DFT results

* AlH(CH$_3$)$_2$(ads) + TiCl$_4$(ads) → AlH(CH$_3$)$_2$Cl(ads) + TiCl$_3$(ads) on Al-terminated γ-TiAl(110): harmonic transition-state theory on rev-vdW-DF2 (remark: this method missed its lab check on barriers) log10 of the forward rate constant in site⁻¹ s⁻¹ at 200 °C and unit coverages 3.8, log10 of the forward rate constant in site⁻¹ s⁻¹ at 300 °C and unit coverages 5.6, log10 of the forward rate constant in site⁻¹ s⁻¹ at 400 °C and unit coverages 6.9
* the reaction Ru(tmm)(CO)3* → Ru(tmm)(CO)2* + CO* on Ru(10-11), tmm: trimethylenemethane: harmonic transition-state theory on rev-vdW-DF2 (remark: this method missed its lab check on barriers; the saddle is mainly another motion than the bond's breaking) log10(k$_f$/s⁻¹) at 200 °C 10.9, log10(k$_f$/s⁻¹) at 300 °C 11.2, log10(k$_f$/s⁻¹) at 400 °C 11.5, base-10 logarithm of the per-site reverse rate constant in s⁻¹ at 300 °C and unit coverages 2.7, log10 of the reaction probability per incident gas molecule at 300 °C 0.0
* Rh(PF$_3$)$_4$* → Rh(PF$_3$)$_3$* + PF$_3$* on Si-terminated RhSi(011) (MnP-type, b < a < c): harmonic transition-state theory on rev-vdW-DF2 (remark: this method missed its lab check on barriers; no saddle, as the path falls straight to the products) log10(k$_f$/s⁻¹) at 200 °C 11.7, log10(k$_f$/s⁻¹) at 300 °C 11.9, log10(k$_f$/s⁻¹) at 400 °C 12.0, base-10 logarithm of the per-site reverse rate constant in s⁻¹ at 300 °C and unit coverages -4.3
* reaction SiCl* + H* → HCl* + Si* on Si-terminated tetragonal MoSi2(112) precovered with 14.5 O per nm², 1.24 nm² surface supercell: harmonic transition-state theory on rev-vdW-DF2 (remark: this method missed its lab check on clean surfaces' barriers; the surface itself rearranges; the layer rearranges into a higher form than its reference, and a lower one may exist; the layer has a lower arrangement that the search missed; the barrier may be too high, as the path starts above the reactants' lowest state; may include a further rebuilding of the surface) log10 of the forward rate constant in site⁻¹ s⁻¹ at 200 °C and unit coverages -24.1, log10 of the forward rate constant in site⁻¹ s⁻¹ at 300 °C and unit coverages -17.6, log10 of the forward rate constant in site⁻¹ s⁻¹ at 400 °C and unit coverages -13.0, base-10 logarithm of the per-site reverse rate constant in s⁻¹ at 300 °C and unit coverages 3.7
* SiH$_3$SiH$_2$SiH$_2$* → SiH$_3$SiH$_2$* + SiH$_2$* step on the ScSi(010) slab with Sc and Si in its terminating layer (bulk axis order c < a < b): harmonic transition-state theory on optB88-vdW//rev-vdW-DF2 (remark: the same calculation in rev-vdW-DF2 missed its lab check on barriers; the program warned about an electronic state) log10(k$_f$/s⁻¹) at 200 °C 6.1, log10(k$_f$/s⁻¹) at 300 °C 7.3, log10(k$_f$/s⁻¹) at 400 °C 8.1, base-10 logarithm of the per-site reverse rate constant in s⁻¹ at 300 °C and unit coverages 3.4
* step in which adsorbed Al(C₂H₅)₂ and adsorbed RuCl₄ react to give adsorbed Al(C₂H₅)₂Cl and adsorbed RuCl₃ on Al-terminated RuAl(100): harmonic transition-state theory on RPBE//rev-vdW-DF2 log10 of the forward rate constant in site⁻¹ s⁻¹ at 200 °C and unit coverages 8.0, log10 of the forward rate constant in site⁻¹ s⁻¹ at 300 °C and unit coverages 8.8, log10 of the forward rate constant in site⁻¹ s⁻¹ at 400 °C and unit coverages 9.3
* splitting of adsorbed O$_2$ into 2 adsorbed oxygen atoms on the rhodium (111) surface carrying 1.3 cyclopentadienyl groups per square nanometer, 1.57 nm² surface supercell: harmonic transition-state theory on rev-vdW-DF2 (remark: this method missed its lab check on clean surfaces' barriers) log10(k$_f$/s⁻¹) at 200 °C 12.5, log10(k$_f$/s⁻¹) at 300 °C 12.6, log10(k$_f$/s⁻¹) at 400 °C 12.7, base-10 logarithm of the per-site reverse rate constant in s⁻¹ at 300 °C and unit coverages -9.8
* adsorbed H$_2$ + adsorbed O → adsorbed OH + adsorbed H over Mo(111): harmonic transition-state theory on r2SCAN+rVV10//rev-vdW-DF2 (remark: the same calculation in rev-vdW-DF2 missed its lab check on barriers) log10 of the forward rate constant in site⁻¹ s⁻¹ at 200 °C and unit coverages 7.7, log10 of the forward rate constant in site⁻¹ s⁻¹ at 300 °C and unit coverages 8.6, log10 of the forward rate constant in site⁻¹ s⁻¹ at 400 °C and unit coverages 9.1, base-10 logarithm of the per-site reverse rate constant in s⁻¹ at 300 °C and unit coverages 5.7
* the reaction CH2C* → CHC* + H* on Si-terminated PtSi(011) (axes b < a < c): harmonic transition-state theory on r2SCAN+rVV10//rev-vdW-DF2 (remark: the same calculation in rev-vdW-DF2 missed its lab check on barriers; the surface itself rearranges) log10(k$_f$/s⁻¹) at 200 °C 6.5, log10(k$_f$/s⁻¹) at 300 °C 7.7, log10(k$_f$/s⁻¹) at 400 °C 8.5
* the reaction Me-amd* + H2O2* → HMe-amd* + OOH* on Ni(111), HMe-amd: N,N'-dimethylacetamidine, Me-amd: N,N'-dimethylacetamidinate: harmonic transition-state theory on rev-vdW-DF2 (remark: this method missed its lab check on barriers; a reactant or product has no intact minimum) log10 of the forward rate constant in site⁻¹ s⁻¹ at 200 °C and unit coverages 12.1, log10 of the forward rate constant in site⁻¹ s⁻¹ at 300 °C and unit coverages 12.0, log10 of the forward rate constant in site⁻¹ s⁻¹ at 400 °C and unit coverages 12.0
* bond scission of adsorbed CH$_3$CH(CH$_2$)OH that gives CH$_3$CH(CH)OH* and H* on cobalt (0001): harmonic transition-state theory on rev-vdW-DF2 (remark: this method missed its lab check on barriers) log10(k$_f$/s⁻¹) at 200 °C 9.9, log10(k$_f$/s⁻¹) at 300 °C 10.5, log10(k$_f$/s⁻¹) at 400 °C 10.9, base-10 logarithm of the per-site reverse rate constant in s⁻¹ at 300 °C and unit coverages 7.8
* the reaction SiHCl3* → SiHCl2* + Cl* on Ni/Si-terminated NiSi(111): harmonic transition-state theory on rev-vdW-DF2 (remark: this method missed its lab check on barriers; a lower path, on which other bonds change too, may exist) log10(k$_f$/s⁻¹) at 200 °C 5.7, log10(k$_f$/s⁻¹) at 300 °C 6.9, log10(k$_f$/s⁻¹) at 400 °C 7.7, base-10 logarithm of the per-site reverse rate constant in s⁻¹ at 300 °C and unit coverages -5.0, log10 of the reaction probability per incident gas molecule at 300 °C -5.8
* Ni(PF$_3$)$_2$* → Ni(PF$_3$)* + PF$_3$* on Si-terminated NiSi$_2$(111): harmonic transition-state theory on optB88-vdW//rev-vdW-DF2 (remark: the same calculation in rev-vdW-DF2 missed its lab check on barriers) log10(k$_f$/s⁻¹) at 200 °C 1.6, log10(k$_f$/s⁻¹) at 300 °C 3.6, log10(k$_f$/s⁻¹) at 400 °C 4.9, base-10 logarithm of the per-site reverse rate constant in s⁻¹ at 300 °C and unit coverages 2.5
* SiI$_2$CH$_2$CHCH$_2$(ads) → CH$_2$CHCH$_2$(ads) + SiI$_2$(ads) on mixed-terminated (Co/Si) CoSi(100): harmonic transition-state theory on r2SCAN+rVV10//rev-vdW-DF2 (remark: the same calculation in rev-vdW-DF2 missed its lab check on barriers; a pose with a barely broken bond is lower; close to its periodic image, so may depend on the cell's size; the slab's lower magnetic state isn't used) log10(k$_f$/s⁻¹) at 200 °C 4.9, log10(k$_f$/s⁻¹) at 300 °C 6.3, log10(k$_f$/s⁻¹) at 400 °C 7.3
* cleavage of CH$_2$NH$_2$* into CH$_2$* and NH$_2$* on IrSi(011) terminated by Si (axis convention b < a < c): harmonic transition-state theory on optB88-vdW//rev-vdW-DF2 (remark: the same calculation in rev-vdW-DF2 missed its lab check on barriers) log10(k$_f$/s⁻¹) at 200 °C 7.3, log10(k$_f$/s⁻¹) at 300 °C 8.4, log10(k$_f$/s⁻¹) at 400 °C 9.2, base-10 logarithm of the per-site reverse rate constant in s⁻¹ at 300 °C and unit coverages 2.7
* the reaction cyclo[C(CH3)N(CH3)SiHN(CH3)]* → SiHN(C(CH3)(NCH3))(CH3)* on Ir(111): harmonic transition-state theory on RPBE//rev-vdW-DF2 log10(k$_f$/s⁻¹) at 200 °C 4.8, log10(k$_f$/s⁻¹) at 300 °C 6.3, log10(k$_f$/s⁻¹) at 400 °C 7.4, log10(k$_{rev}$/s⁻¹) at 300 °C 4.4